Calculated properties

* Y2RhSi2 (P4/mbm), (100) surface, 13.0 Å film: r²SCAN ⟨dNN⟩ 2.668 Å, distance between the top and bottom atomic planes of the slab 12.13 Å, minimum atomic pair distance r_min 2.471 Å
* sodium platinum telluride (Na2PtTe2) (Cmc2_1, No. 36), (100) surface plane, 7.8 Å film: r²SCAN ⟨dNN⟩ 2.773 Å, distance between the top and bottom atomic planes of the slab 7.255 Å, minimum atomic pair distance r_min 2.592 Å
* scandium nickel aluminum nitride (ScNiAlN) (P4/nmm, No. 129), (100) surface plane, 9.9 Å film: r²SCAN ⟨dNN⟩ 2.066 Å, distance between the top and bottom atomic planes of the slab 9.006 Å, minimum atomic pair distance r_min 1.861 Å
* tetragonal gadolinium niobate, (101) surface plane, 9.4 Å film: PBEsol ⟨dNN⟩ 1.942 Å, distance between the top and bottom atomic planes of the slab 8.541 Å, minimum atomic pair distance r_min 1.824 Å
* Sr2Cu (I4/mcm), (101) surface, 10.3 Å film: r²SCAN ⟨dNN⟩ 2.896 Å, distance between the top and bottom atomic planes of the slab 8.761 Å, minimum atomic pair distance r_min 2.444 Å
* barium nickel gold phosphide (BaNiAuP) (P4/nmm, No. 129), (100) surface plane, 5.8 Å film: r²SCAN ⟨dNN⟩ 2.562 Å, distance between the top and bottom atomic planes of the slab 4.886 Å, minimum atomic pair distance r_min 2.141 Å
* Sb2Se3 (antimony triselenide), freestanding sheet: PBEsol ⟨dNN⟩ 2.692 Å, distance between the outermost atomic planes 6.027 Å, cell parameter a 3.972 Å, unit-cell edge length b 9.943 Å, average distance from Se to the nearest atom 2.698 Å
* zirconium tantalum germanide (Zr2TaGe6) (C222, No. 21), (001) surface plane, 20.8 Å film: r²SCAN ⟨dNN⟩ 2.720 Å, distance between the top and bottom atomic planes of the slab 18.61 Å, minimum atomic pair distance r_min 2.688 Å
* intermetallic ScRhCoIn (F-43m, No. 216), (110) surface plane, 6.6 Å film: r²SCAN ⟨dNN⟩ 2.595 Å, distance between the top and bottom atomic planes of the slab 4.838 Å, minimum atomic pair distance r_min 2.476 Å
* Ba2TaS2Se2 (I4/mmm, No. 139), (100) surface plane, 4.8 Å film: r²SCAN ⟨dNN⟩ 2.634 Å, distance between the top and bottom atomic planes of the slab 3.552 Å, minimum atomic pair distance r_min 2.313 Å
* intermetallic FeCo4 (I4/m, No. 87), (101) surface plane, 7.6 Å film: r²SCAN ⟨dNN⟩ 2.355 Å, distance between the top and bottom atomic planes of the slab 6.865 Å, minimum atomic pair distance r_min 2.274 Å
* UPt (Cmcm), (001) surface, 6.0 Å film: PBEsol ⟨dNN⟩ 2.610 Å, distance between the top and bottom atomic planes of the slab 3.851 Å, minimum atomic pair distance r_min 2.579 Å